Simulation summary

aqueous-phase oxidation of AlCl2(H2O)-SbH2 (a model cluster for AlSb) with H2O2 at the Al-Sb bond, 1 M etchant, +3 explicit H2O, multi-step oxidation by LC-ωPBE-D3(BJ)/SMD//B3LYP-D4 (remark: this method missed its lab check; the change with temperature is unreliable; the metal has fewer neighbors than in many solids, so may react far more easily than its film; the metal may hold too few waters; ωB97M-V's barriers on metals are below measured ones) → lg(k/s⁻¹) per bond from Eyring theory at 80 °C and c(etchant) = 1 mol/L 2.6
aqueous F⁻ attack breaking the Si-O bond of Si(C<sub>6</sub>H<sub>5</sub>)(OH)<sub>2</sub>-OSiH<sub>3</sub> (cluster model of a low-k dielectric film or a silane monolayer), 3 further explicit waters, etchant at 1 mol/L, associative path by PBE0-D3(BJ)/SMD//B3LYP-D4 (remark: this method missed its lab check; the change with temperature is unreliable) → lg(k/s⁻¹) per bond from Eyring theory at 80 °C and c(etchant) = 1 mol/L 1.9
wet-chemical oxidation of the Ge-Ge bond in a GeH<sub>2</sub>(OH)-GeH<sub>3</sub> cluster representing germanium by aqueous ClO⁻, 3 further explicit waters, etchant at 1 mol/L, multistep oxidation by r²SCAN-D4/SMD//B3LYP-D4 (remark: this method missed its lab check; the change with temperature is unreliable; only the oxidant's O transfer was searched, and its Cl transfer may be much faster; ωB97M-V's barriers for Ge and SiGe are far above those from measured etch rates) → lg(k/s⁻¹) per bond from Eyring theory at 80 °C and c(etchant) = 1 mol/L 3.7
cleavage of the Si-N bond in Si(NH<sub>2</sub>)(OH)<sub>2</sub>-NH<sub>2</sub> (Si3N4 cluster model) by aqueous HF in the presence of HCl, 3 further explicit waters, etchant at 1 mol/L, its parts already together, associative path by LC-ωPBE-D3(BJ)/SMD//B3LYP-D4 (remark: this method missed its lab check; the change with temperature is unreliable; ωB97M-V's Si-N barriers are far below those from measured etch rates) → log10 k (Eyring, per bond, k in s⁻¹, 80 °C, 1 M preassociated etchant) 6.3
SiGe etching by aqueous OH⁻ plus N(CH<sub>3</sub>)<sub>4</sub>⁺ (cluster Ge(SiH<sub>3</sub>)<sub>2</sub>(OH)-SiH<sub>3</sub>, Ge-Si bond broken), 3 further explicit waters, etchant at 1 mol/L, its parts already together, associative path by PBE0-D3(BJ)/SMD//B3LYP-D4 (remark: this method missed its lab check; the change with temperature is unreliable; ωB97M-V's barriers for Ge and SiGe are far above those from measured etch rates) → log10 k (Eyring, per bond, k in s⁻¹, 80 °C, 1 M preassociated etchant) -1.3
aqueous Si-O bond scission in Si(NH<sub>2</sub>)<sub>3</sub>-OSiH<sub>3</sub>, a silicon oxynitride cluster, by HF in the presence of H<sub>3</sub>PO<sub>4</sub>, 3 further explicit waters, etchant at 1 mol/L, its parts already together, associative path by PBE0-D3(BJ)/SMD//B3LYP-D4 (remark: this method missed its lab check; the change with temperature is unreliable; probably overstates the barrier, as another protonated group would leave first; a deeper minimum may come first, from which it would be higher) → log10 k (Eyring, per bond, k in s⁻¹, 80 °C, 1 M preassociated etchant) -1.4, log10 k (Eyring, per bond, k in s⁻¹, 160 °C, 1 M preassociated etchant) 1.3
aqueous Si-Si bond cleavage of Si(OH)<sub>2</sub>-Si by HF<sub>2</sub>⁻ plus NH<sub>4</sub>⁺, ten-atom silicon cage capped with H, edge site, as on the (100) face (cluster model), 3 further explicit waters, etchant at 1 mol/L, its parts already together, associative path by PBE0-D3(BJ)/SMD//B3LYP-D4 (remark: this method missed its lab check; the change with temperature is unreliable) → log10 k (Eyring, per bond, k in s⁻¹, 80 °C, 1 M preassociated etchant) 3.0
aqueous oxidation of the Si-Si bond of SiH2-SiH2 in the ring SiH2(SiH2)4 (a cluster model of amorphous silicon) by peracetic acid, 3 further explicit waters, etchant at 1 mol/L, multistep oxidation by PBE0-D3(BJ)/SMD//B3LYP-D4 (remark: this method missed its lab check; the change with temperature is unreliable) → lg(k/s⁻¹) per bond from Eyring theory at 80 °C and c(etchant) = 1 mol/L -3.3
In(OH)<sub>2</sub>(H<sub>2</sub>O)-AsH<sub>2</sub> + H<sub>2</sub>O<sub>2</sub> reaction in water (In–As bond oxidation, cluster model of InAs), no further explicit waters, etchant at 1 mol/L, multistep oxidation by r²SCAN-D4/SMD//B3LYP-D4 (remark: this method missed its lab check; the change with temperature is unreliable; B3LYP-D4 and ωB97M-V disagree, so the saddle may be misplaced; the metal has fewer neighbors than in many solids, so may react far more easily than its film; the metal may hold too few waters; ωB97M-V's barriers on metals are below measured ones) → lg(k/s⁻¹) per bond from Eyring theory at 80 °C and c(etchant) = 1 mol/L 2.3
the aqueous cleavage of the Al-N bond of AlCl2(H2O)-NH2 (a cluster model of AlN) by water, 3 further explicit waters, in pure water, hydrolysis by DLPNO-CCSD(T)/CBS//B3LYP-D4 plus ωB97M-V/SMD solvation (remark: this method missed its lab check; the change with temperature is unreliable; the metal has fewer neighbors than in many solids, so may react far more easily than its film; the metal may hold too few waters; ωB97M-V's barriers on metals are below measured ones) → log10 k (Eyring, per bond, k in s⁻¹, 80 °C, pure water) 6.3, log10 k (Eyring, per bond, k in s⁻¹, 160 °C, pure water) 6.3
aqueous etch step in which acetic acid breaks the W-O bond of the WO<sub>3</sub> model cluster WO<sub>2</sub>(OH)-OWO<sub>2</sub>OH, 3 further explicit waters, etchant at 1 mol/L, a path on which the metal first binds the new group by ωB97M-V/C-PCM//B3LYP-D4 (remark: this method missed its lab check; the change with temperature is unreliable; the metal has fewer neighbors than in many solids, so may react far more easily than its film; the metal may hold too few waters; ωB97M-V's barriers on metals are below measured ones; forms with a further bridge, which can be much lower, were left out) → lg(k/s⁻¹) per bond from Eyring theory at 80 °C and c(etchant) = 1 mol/L 7.1
the aqueous cleavage of the Si-N bond of SiF3-N(SiH3)2 (a cluster model of silicon nitride) by water, 2 further explicit waters, in pure water, associative path by ωB97M-V/C-PCM//B3LYP-D4 (remark: this method missed its lab check; the change with temperature is unreliable; ωB97M-V's Si-N barriers are far below those from measured etch rates) → log10 k (Eyring, per bond, k in s⁻¹, 80 °C, pure water) 4.5, log10 k (Eyring, per bond, k in s⁻¹, 160 °C, pure water) 4.2
the aqueous oxidation of the Si-Si bond of Si(SiH3)F2-SiH3 (a cluster model of silicon) by H2O2, 2 further explicit waters, etchant at 1 mol/L, multistep oxidation by ωB97M-V/C-PCM//B3LYP-D4 (remark: this method missed its lab check; the change with temperature is unreliable) → lg(k/s⁻¹) per bond from Eyring theory at 80 °C and c(etchant) = 1 mol/L -0.8
aqueous Si(OH)<sub>3</sub>-H + H2O reaction (Si–H cleavage assisted by NH<sub>3</sub>), 3 further explicit waters, etchant at 1 mol/L, associative path by r²SCAN-D4/SMD//B3LYP-D4 (remark: this method missed its lab check; the change with temperature is unreliable) → lg(k/s⁻¹) per bond from Eyring theory at 80 °C and c(etchant) = 1 mol/L 1.9
aqueous-phase oxidation of the Ge-Ge bond of GeH(GeH<sub>3</sub>)(OH)-GeH<sub>3</sub> (Ge cluster model) by H<sub>2</sub>O<sub>2</sub> + NH<sub>3</sub>, 3 further explicit waters, etchant at 1 mol/L, its parts already together, one-step oxidation by LC-ωPBE-D3(BJ)/SMD//B3LYP-D4 (remark: this method missed its lab check; the change with temperature is unreliable; ωB97M-V's barriers for Ge and SiGe are far above those from measured etch rates) → log10 k (Eyring, per bond, k in s⁻¹, 80 °C, 1 M preassociated etchant) -8.8
cleavage of the Ga–O bond by H<sub>3</sub>PO<sub>4</sub> in water for the Ga(OH)F(H<sub>2</sub>O)-OGa(OH)<sub>2</sub>(H<sub>2</sub>O) cluster model of Ga<sub>2</sub>O<sub>3</sub>, 3 further explicit waters, etchant at 1 mol/L, a path on which the metal first binds the new group by r²SCAN-D4/SMD//B3LYP-D4 (remark: this method missed its lab check; the change with temperature is unreliable; the metal has fewer neighbors than in many solids, so may react far more easily than its film; the metal may hold too few waters; ωB97M-V's barriers on metals are below measured ones; forms with a further bridge, which can be much lower, were left out) → lg(k/s⁻¹) per bond from Eyring theory at 80 °C and c(etchant) = 1 mol/L 5.1, lg(k/s⁻¹) per bond from Eyring theory at 160 °C and c(etchant) = 1 mol/L 6.5
oxidation of the Ga–As bond in Ga(OH)<sub>2</sub>(H<sub>2</sub>O)-AsH<sub>2</sub> (a cluster model of GaAs) by aqueous H<sub>2</sub>O<sub>2</sub> in the presence of H<sub>3</sub>O⁺, 3 further explicit waters, etchant at 1 mol/L, its parts already together, multistep oxidation by r²SCAN-D4/SMD//B3LYP-D4 (remark: this method missed its lab check; the change with temperature is unreliable; the metal has fewer neighbors than in many solids, so may react far more easily than its film; the metal may hold too few waters; ωB97M-V's barriers on metals are below measured ones) → log10 k (Eyring, per bond, k in s⁻¹, 80 °C, 1 M preassociated etchant) 4.4
aqueous cleavage of the Si-Sb bond of Si(OH)3-SbH2 (a cluster model of antimony-doped silicon) by HF, 3 further explicit waters, etchant at 1 mol/L, associative path by LC-ωPBE-D3(BJ)/SMD//B3LYP-D4 (remark: this method missed its lab check; the change with temperature is unreliable) → lg(k/s⁻¹) per bond from Eyring theory at 80 °C and c(etchant) = 1 mol/L 2.5
Si-Cl bond cleavage in Si(SiH<sub>3</sub>)<sub>3</sub>-Cl (cluster model of halogen-etched Si) by aqueous OH⁻, 6 further explicit waters, etchant at 1 mol/L, direct path with no adduct by r²SCAN-D4/SMD//B3LYP-D4 (remark: this method missed its lab check; the change with temperature is unreliable; rough, as its top isn't a saddle) → lg(k/s⁻¹) per bond from Eyring theory at 80 °C and c(etchant) = 1 mol/L 6.9
acid hydrolysis of the Si–H bond in SiF<sub>3</sub>-H by aqueous H<sub>3</sub>O⁺, 3 further explicit waters, etchant at 1 mol/L, associative path by DLPNO-CCSD(T)/CBS//B3LYP-D4 plus ωB97M-V/SMD solvation (remark: this method missed its lab check; the change with temperature is unreliable; probably too high, as the hydronium must stay beside the bond) → lg(k/s⁻¹) per bond from Eyring theory at 80 °C and c(etchant) = 1 mol/L -6.1, lg(k/s⁻¹) per bond from Eyring theory at 160 °C and c(etchant) = 1 mol/L -4.4
aqueous cleavage of the Si-Si bond of SiF3-SiH2PH2 (a cluster model of phosphorus-doped silicon) by F⁻, 3 further explicit waters, etchant at 1 mol/L, associative path by DLPNO-CCSD(T)/CBS//B3LYP-D4 plus ωB97M-V/SMD solvation (remark: this method missed its lab check; the change with temperature is unreliable) → lg(k/s⁻¹) per bond from Eyring theory at 80 °C and c(etchant) = 1 mol/L 1.9
the aqueous cleavage of the Ge-O bond of Ge(OH)3-OSiH3 (a cluster model of SiGe's oxide) by OH⁻, 6 further explicit waters, etchant at 1 mol/L, associative path by ωB97M-V/C-PCM//B3LYP-D4 (remark: this method missed its lab check; the change with temperature is unreliable) → lg(k/s⁻¹) per bond from Eyring theory at 80 °C and c(etchant) = 1 mol/L 7.7
splitting of the silicon model compound SiF<sub>3</sub>-SiH<sub>2</sub>F at the Si-Si bond by the F⁻ anion in water, 3 further explicit waters, etchant at 1 mol/L, associative path by DLPNO-CCSD(T)/CBS//B3LYP-D4 plus ωB97M-V/SMD solvation (remark: this method missed its lab check; the change with temperature is unreliable; rough, as its top isn't a saddle) → lg(k/s⁻¹) per bond from Eyring theory at 80 °C and c(etchant) = 1 mol/L 0.5
aqueous reaction SnF<sub>3</sub>-OSi(OH)<sub>3</sub> + F⁻ (Sn–O cleavage, Sn silicate cluster model), 3 further explicit waters, etchant at 1 mol/L, a path on which the metal first binds the new group by r²SCAN-D4/SMD//B3LYP-D4 (remark: this method missed its lab check; the change with temperature is unreliable; rough, as its top isn't a saddle; the metal has fewer neighbors than in many solids, so may react far more easily than its film; the metal may hold too few waters; ωB97M-V's barriers on metals are below measured ones; forms with a further bridge, which can be much lower, were left out) → lg(k/s⁻¹) per bond from Eyring theory at 80 °C and c(etchant) = 1 mol/L 2.6
Si–N bond-breaking reaction between H<sub>2</sub>F<sub>3</sub>⁻ and a cluster mimicking silicon nitride (Si(NH<sub>2</sub>)(OH)<sub>2</sub>-N(SiH<sub>3</sub>)<sub>2</sub>) under aqueous conditions, 3 further explicit waters, etchant at 1 mol/L, associative path by PBE0-D3(BJ)/SMD//B3LYP-D4 (remark: this method missed its lab check; the change with temperature is unreliable; probably overstates the barrier, as another protonated group would leave first; ωB97M-V's Si-N barriers are far below those from measured etch rates) → lg(k/s⁻¹) per bond from Eyring theory at 80 °C and c(etchant) = 1 mol/L 7.2
the aqueous cleavage of the Ti-O bond of Ti(OH)3-OSi(OH)3 (a cluster model of a silicate of Ti) by H3PO4, 3 further explicit waters, etchant at 1 mol/L, a path on which the metal first binds the new group by r²SCAN-D4/SMD//B3LYP-D4 (remark: this method missed its lab check; the change with temperature is unreliable; the metal has fewer neighbors than in many solids, so may react far more easily than its film; the metal may hold too few waters; ωB97M-V's barriers on metals are below measured ones; forms with a further bridge, which can be much lower, were left out) → lg(k/s⁻¹) per bond from Eyring theory at 80 °C and c(etchant) = 1 mol/L 6.3, lg(k/s⁻¹) per bond from Eyring theory at 160 °C and c(etchant) = 1 mol/L 7.6
aqueous Al-O scission with H<sub>2</sub>O<sub>2</sub> as the etching species (no O-O cleavage, AlF<sub>2</sub>(H<sub>2</sub>O)-OAl(OH)<sub>2</sub>(H<sub>2</sub>O) cluster for Al<sub>2</sub>O<sub>3</sub>), 3 further explicit waters, etchant at 1 mol/L, a path on which the metal first binds the new group by LC-ωPBE-D3(BJ)/SMD//B3LYP-D4 (remark: this method missed its lab check; the change with temperature is unreliable; the metal has fewer neighbors than in many solids, so may react far more easily than its film; the metal may hold too few waters; ωB97M-V's barriers on metals are below measured ones; forms with a further bridge, which can be much lower, were left out) → lg(k/s⁻¹) per bond from Eyring theory at 80 °C and c(etchant) = 1 mol/L 3.3
hydrolysis of the Si–O bond in the SiO<sub>2</sub> cluster model Si(OSiH<sub>3</sub>)F<sub>2</sub>-OSiH<sub>3</sub> by H2O in aqueous solution, no further explicit waters, etchant at 1 mol/L, direct path with no adduct by DLPNO-CCSD(T)/CBS//B3LYP-D4 plus ωB97M-V/SMD solvation (remark: this method missed its lab check; the change with temperature is unreliable) → log10 k (Eyring, per bond, k in s⁻¹, 80 °C, pure water) -8.6, log10 k (Eyring, per bond, k in s⁻¹, 160 °C, pure water) -5.6
Si–Si bond cleavage in the SiGe cluster model SiF<sub>3</sub>-Si(SiH<sub>3</sub>)<sub>2</sub>GeH<sub>3</sub> by HF<sub>2</sub>⁻ in aqueous solution, 3 further explicit waters, etchant at 1 mol/L, associative path by LC-ωPBE-D3(BJ)/SMD//B3LYP-D4 (remark: this method missed its lab check; the change with temperature is unreliable) → lg(k/s⁻¹) per bond from Eyring theory at 80 °C and c(etchant) = 1 mol/L 4.7
SiGe etching by aqueous OH⁻ plus N(CH<sub>3</sub>)<sub>4</sub>⁺ (cluster GeH(SiH<sub>3</sub>)<sub>2</sub>-SiH<sub>3</sub>, Ge-Si bond broken), 3 further explicit waters, etchant at 1 mol/L, its parts already together, direct path with no adduct by PBE0-D3(BJ)/SMD//B3LYP-D4 (remark: this method missed its lab check; the change with temperature is unreliable; ωB97M-V's barriers for Ge and SiGe are far above those from measured etch rates) → log10 k (Eyring, per bond, k in s⁻¹, 80 °C, 1 M preassociated etchant) -5.8
Si-H bond oxidation by H<sub>2</sub>O<sub>2</sub> in aqueous solution (Si cluster model Si(SiH<sub>3</sub>)<sub>3</sub>-H), 2 further explicit waters, etchant at 1 mol/L, multistep oxidation by LC-ωPBE-D3(BJ)/SMD//B3LYP-D4 (remark: this method missed its lab check; the change with temperature is unreliable) → lg(k/s⁻¹) per bond from Eyring theory at 80 °C and c(etchant) = 1 mol/L -12.3
hydrolytic Si-O bond cleavage in SiH(SiH<sub>3</sub>)<sub>2</sub>-OH, representing silicon, by water in water, 3 further explicit waters, in pure water, associative path by PBE0-D3(BJ)/SMD//B3LYP-D4 (remark: this method missed its lab check; the change with temperature is unreliable) → log10 k (Eyring, per bond, k in s⁻¹, 80 °C, pure water) -1.8, log10 k (Eyring, per bond, k in s⁻¹, 160 °C, pure water) -0.8